First-principles data

crystal, case, functional, remark, segregation energy from its most stable site in bulk W (negative if bound) (most stable site) [eV]
Si at the Σ3 (112)[1-10] symmetric tilt grain boundary (coherent twin) in bcc W, 1.36 solute atoms per nm², GGA-PBEsol, the same calculation in r2SCAN missed its lab check, -0.34